reaction Al(EtCp)(CH3)2* → Al(CH3)2* + (EtCp)* on Al/Ir-terminated IrAl(110); RPBE//rev-vdW-DF2; forward barrier Ea,fwd, referenced to the adsorbed reactant 0.47 eV; Ea,app (from the gas-phase reactant) -0.53 eV
the reaction Co(CH3N(CH2)CH2CH2N(CH3)CH3)Cl2* → CoCl2* + CH3N(CH2)CH2CH2N(CH3)CH3* on Si-terminated CoSi2(111); rev-vdW-DF2 (remark: this method missed its lab check; the saddle has no imaginary mode on a rigid slab; the saddle is mainly another motion than the bond's breaking); forward barrier Ea,fwd, referenced to the adsorbed reactant 0.18 eV
the reaction CH3OH* → CH2OH* + H* on Si-terminated C54-TiSi2(111); r2SCAN+rVV10//rev-vdW-DF2 (remark: the same calculation in rev-vdW-DF2 missed its lab check); forward barrier Ea,fwd, referenced to the adsorbed reactant 1.49 eV; Ea,app (from the gas-phase reactant) 0.93 eV
HCHO_ad → HCO_ad + H_ad on the (010) facet of ScSi terminated by both Sc and Si (axis lengths c < a < b); rev-vdW-DF2 (remark: this method missed its lab check); forward barrier Ea,fwd, referenced to the adsorbed reactant 0.94 eV; Ea,app (from the gas-phase reactant) -1.20 eV
surface reaction CH2CHO_ads → CHCHO_ads + H_ads on single-crystal Mo(321); rev-vdW-DF2 (remark: this method missed its lab check); forward barrier Ea,fwd, referenced to the adsorbed reactant 0.50 eV
reaction Mo(CH3C(CH2)(CH3)N)((CH3)3CN)* → Mo((CH3)3CN)* + CH3C(CH2)(CH3)N* on Si-terminated Mo3Si(110); RPBE//rev-vdW-DF2; forward barrier Ea,fwd, referenced to the adsorbed reactant 0.92 eV
the reaction COH* → OH* + C* on Co(0001); r2SCAN+rVV10//rev-vdW-DF2 (remark: the same calculation in rev-vdW-DF2 missed its lab check); forward barrier Ea,fwd, referenced to the adsorbed reactant 1.64 eV
ligand dissociation over Si-terminated TaSi2(10-12) (*Ta(N(CH3)2) → *Ta + *N(CH3)2); RPBE//rev-vdW-DF2 (remark: the surface itself rearranges); forward barrier Ea,fwd, referenced to the adsorbed reactant 1.41 eV
surface reaction CHC_ads → C2_ads + H_ads on single-crystal Cu(111); RPBE//rev-vdW-DF2; forward barrier Ea,fwd, referenced to the adsorbed reactant 1.51 eV
*TaHF4 → *TaF4 + *H on Al3Ta(110) (Al-terminated); r2SCAN+rVV10//rev-vdW-DF2 (remark: the same calculation in rev-vdW-DF2 missed its lab check; the top lies below the separated reactants or products); forward barrier Ea,fwd, referenced to the adsorbed reactant 0.33 eV
the reaction CH3N(C)CH* → CH3NC* + CH* on W(110); RPBE//rev-vdW-DF2; forward barrier Ea,fwd, referenced to the adsorbed reactant 0.52 eV
TiI2(ads) → TiI(ads) + I(ads) on TiSi(210) (Si termination, b < c < a setting); rev-vdW-DF2 (remark: this method missed its lab check); forward barrier Ea,fwd, referenced to the adsorbed reactant 1.19 eV
decomposition of surface-bound BH2OC(CH3)(CHC(CH3)(O)) to adsorbed acetylacetonate and adsorbed BH2 on ruthenium (10-15), acac: acetylacetonate; r2SCAN+rVV10//rev-vdW-DF2 (remark: the same calculation in rev-vdW-DF2 missed its lab check); forward barrier Ea,fwd, referenced to the adsorbed reactant 0.68 eV; Ea,app (from the gas-phase reactant) -2.94 eV
CH3F(ads) → CH3(ads) + F(ads) on NiSi(111) with mixed Ni/Si termination; r2SCAN+rVV10//rev-vdW-DF2 (remark: the same calculation in rev-vdW-DF2 missed its lab check; a structure isn't fully relaxed); forward barrier Ea,fwd, referenced to the adsorbed reactant 0.33 eV; Ea,app (from the gas-phase reactant) 0.05 eV
HCO(ads) → CO(ads) + H(ads) on Si-terminated IrSi(011) (axes b < a < c); r2SCAN+rVV10//rev-vdW-DF2 (remark: the same calculation in rev-vdW-DF2 missed its lab check); forward barrier Ea,fwd, referenced to the adsorbed reactant 1.13 eV
H atom transfer from adsorbed CH2NH2 to the Si-terminated (112) surface of tetragonal WSi2, leaving CH2NH*; r2SCAN+rVV10//rev-vdW-DF2 (remark: the same calculation in rev-vdW-DF2 missed its lab check); forward barrier Ea,fwd, referenced to the adsorbed reactant 1.09 eV
Ta–ligand bond scission (Ta((CH3)3CNH2)(NH2)* → Ta(NH2)* + (CH3)3CNH2*) on the N termination of ε-TaN(10-11); optB88-vdW//rev-vdW-DF2 (remark: the same calculation in rev-vdW-DF2 missed its lab check); forward barrier Ea,fwd, referenced to the adsorbed reactant 1.17 eV
the reaction SiH3Cl* → SiH3* + Cl* on Si-terminated Mo5Si3(110); r2SCAN+rVV10//rev-vdW-DF2 (remark: the same calculation in rev-vdW-DF2 missed its lab check; a lower path, on which other bonds change too, may exist; it probably has a faster way to split); forward barrier Ea,fwd, referenced to the adsorbed reactant 1.14 eV; Ea,app (from the gas-phase reactant) -0.30 eV
SiH2CH3* → CH3* + SiH2* on Co/Si-terminated CoSi(100); rev-vdW-DF2 (remark: this method missed its lab check); forward barrier Ea,fwd, referenced to the adsorbed reactant 0.82 eV
reaction Ir(EtCp)(chd)* → Ir(cyclo[C(CHCH3)CHCHCHCH])(chd)* + H* on Ir(211), chd: 1,3-cyclohexadiene; RPBE//rev-vdW-DF2 (remark: the saddle is mainly another motion than the bond's breaking); forward barrier Ea,fwd, referenced to the adsorbed reactant 0.40 eV; Ea,app (from the gas-phase reactant) -1.51 eV
C2H4* dissociation to 2 CH2* on the Si termination of NbSi2(10-12); r2SCAN+rVV10//rev-vdW-DF2 (remark: the same calculation in rev-vdW-DF2 missed its lab check); forward barrier Ea,fwd, referenced to the adsorbed reactant 1.02 eV; Ea,app (from the gas-phase reactant) -0.34 eV
the reaction cyclo[CCCH2CCHCHCHCH]* → CH2CCHCHCHCHCC* on Si-terminated PtSi(011) (axes b < a < c); r2SCAN+rVV10//rev-vdW-DF2 (remark: the same calculation in rev-vdW-DF2 missed its lab check); forward barrier Ea,fwd, referenced to the adsorbed reactant 0.56 eV
reaction Zr(N(CH3)2)(Cp)* → Zr(Cp)* + N(CH3)2* on Si-terminated ZrSi2(021) (axes c < a < b); rev-vdW-DF2 (remark: this method missed its lab check); forward barrier Ea,fwd, referenced to the adsorbed reactant 0.30 eV
bond cleavage in MoNF* yielding MoN* and F* on the Mo/N-terminated (001) facet of β-phase Mo2N; RPBE//rev-vdW-DF2; forward barrier Ea,fwd, referenced to the adsorbed reactant 1.42 eV